Computed values

Crystal; Symmetry; Functional; Remark; Result; experiment
WRe2O9; No. 123; RPBE; doubtful: it includes the strain energy of another functional's geometry; ΔHf -1.68 eV/atom; -
beta-gallium(III) selenide; No. 9; HSE06@PBE; -; "calculated maximum gap around the Fermi energy 1.946 eV; calculated HOMO-LUMO gap 1.946 eV"; band gap = 1.98 eV (β, 300 K, indirect, optical absorption)